Formula	Symmetry	Case	Method	Remark	γ_surf [J m-2]
Y3Cu4Si2 (yttrium copper silicide)	C2/m	(0 0 1)-oriented surface, d_slab = 15.3 Å	PET-OMat-S (machine-learned potential)	doubtful: the cells may differ in a second way, such as a distortion that only some of them made, so their differences needn't come from the stated change	1.0